First-principles data

Crystal	Space group	System	Method	Remark	Formation enthalpy [eV]
NbIrCo4	F-43m, No. 216	neutral interstitial C atom, pure-element reservoirs, 24-atom supercell	PBEsol	-	1.56
MgAgF4	P21/c	neutral Ag vacancy, 24-atom cell, from the pure elements	rev-vdW-DF2	doubtful: it includes the strain energy of another functional's geometry	3.11
Sn5Ge4Si3	Pm, No. 6	neutral missing Si atom (next to 4 Sn), pure-element reservoirs, 24-atom supercell	PBEsol	doubtful	0.58
Cu3VS2Te2	Cmm2	neutral V-on-Te antisite, 32-atom cell, from the pure elements	TM	doubtful: it includes the strain energy of another functional's geometry	4.81
Pt9Zn2Sn	P4/mmm	neutral Pt vacancy (site 4 of 4), 24-atom cell, from the pure elements	PBEsol	-	1.04
Nb2Pd9Sb	P4/mmm, No. 123	neutral interstitial C atom, pure-element reservoirs, 24-atom supercell	HSE06	doubtful: it includes the strain energy of another functional's geometry	1.59
ordered TaMoS1.5Se2.5	P3m1, No. 156	neutral S on the Mo site (site 1 of 2), pure-element reservoirs, 36-atom supercell	HSE06	doubtful: it includes the strain energy of another functional's geometry	6.20
HfV6Ga6	Immm, No. 71	neutral Ga on the vanadium site (site 1 of 2), pure-element reservoirs, 26-atom supercell	r2SCAN	-	-0.06